Computed values

Task: estimate the optPBE-vdW result for the (100) surface of silver thioarsenate (Ag3AsS4) in I-42m, #121 (thickness t = 8.4 Å).
Answer: ionization energy 6.0 eV

Task: estimate the HSEsol result for a (010)-oriented film of Ag2PdF4 (ca. 9 Å thick, in the ordered crystal's own setting, outermost F sites occupied by Cl).
Answer: ionization energy 7.0 eV

Q: What does HSE06 give for the (010) surface of Ag2CdSiS3Te in Cm (3.9 Å film)?
A: The ionization energy is 6.0 eV.

Q: What does GGA-PBEsol give for the (010) surface of Sc4S5Se in C2/m, #12 (thickness t = 7.4 Å)?
A: The ionization energy is 6.0 eV.

Q: What does r2SCAN+rVV10 give for a sheet of Mo2SeS3 in Pm (2 layers) (remark: doubtful)?
A: The ionization energy is 5.9 eV.

Task: estimate the HSE06 result for the (100) surface of Na2TlPS4 in I-42m, #121 (thickness t = 10.6 Å).
Answer: ionization energy 6.2 eV

Q: What does r²SCAN give for the (100) surface of Ba2HfSe4 in I4/mmm, #139 (thickness t = 7.7 Å)?
A: The ionization energy is 4.4 eV.

Q: What does TM give for the (11-20) surface of silver aluminum selenide (AgAlSe2) in R-3m, #166 (thickness t = 5.6 Å)?
A: The ionization energy is 5.6 eV.

Q: What does PBEsol+D3 give for the (010) surface of Ag2ZnIn2S5 in Cm, #8 (thickness t = 4.0 Å)?
A: The ionization energy is 5.6 eV.

Task: estimate the GGA-PBEsol result for the (110) surface of RbKMnF6 in F-43m, #216 (thickness t = 11.8 Å).
Answer: ionization energy 7.0 eV

Task: estimate the GGA-PBEsol result for the (110) surface of LiCaCoH6 in F-43m, #216 (thickness t = 9.4 Å).
Answer: ionization energy 4.8 eV

Task: estimate the HSE06 result for the (110) surface of Ba3In2As4 in C2/m (12.5 Å film).
Answer: ionization energy 4.0 eV

Task: estimate the HISS result for a free-standing 2D crystal of AsP.
Answer: ionization energy 6.6 eV

Task: estimate the HISS result for a neutral C vacancy (site 1 of 3) in a sheet of copper(II) tetracyanoborate (CuB2C8N8) (19 atoms/cell) (remark: doubtful).
Answer: ionization energy 9.9 eV

Q: What does r²SCAN give for the (100) surface of copper germanium sulfide (Cu2GeS3) in Imm2, #44 (thickness t = 7.5 Å)?
A: The ionization energy is 5.3 eV.

Task: estimate the r2SCAN-L result for a free-standing 2D crystal of Pt2S3Se in Cm, #8 (2L) (remark: doubtful).
Answer: ionization energy 6.0 eV